Task: estimate the r2SCAN result for MoRh₂Pt intermetallic in Pmm2 (uniaxially strained by +0.75% along [010]).
Answer: longest distance from Mo to its first shell of neighbours 2.781 Å and mean transverse strain -0.230 %